compound	space group	case	functional	remark	on-site force constant of Sr (softest direction) [eV/Å²]	on-site force constant of Sr (intermediate direction) [eV/Å²]	on-site force constant of Sr (stiffest direction) [eV/Å²]
wurtzite ZnO	P6<sub>3</sub>mc	strontium-on-zinc substitution (Sr<sub>Zn</sub>), neutral charge state	DFT-HSE06	-	10.8	12.8	12.8
β-Si<sub>3</sub>N<sub>4</sub>	-	strontium-on-silicon substitution (Sr<sub>Si</sub>), q = -2, Sr displaced from the lattice site on relaxation, similar to a vacancy–interstitial complex	DFT-PBEsol	its small supercell probably lowers the symmetry	6.1	10.3	20.0